DFT results

| Crystal | Case | Functional | Remark | W 4f7/2 core-electron binding energy (CEBE) from EF on a scale anchored to one measured line [eV] | W 4f7/2 binding energy shift relative to the substrate peak [eV] |
|---|---|---|---|---|---|
| bare W(110) | surface W atom (bonded to H and 10 W; level with the adsorbate-free surface's top heavy atom; one of 3 alike) beside reacted Zr(NMe2)4 (split into C8H23N4Zr (on W) and H (on W)), coverage 0.88 per nm² | RPBE ΔSCF on r²SCAN+rVV10 geometries | its lab check passed, but had no case like this; other products may be lower | 31.16 | -0.23 |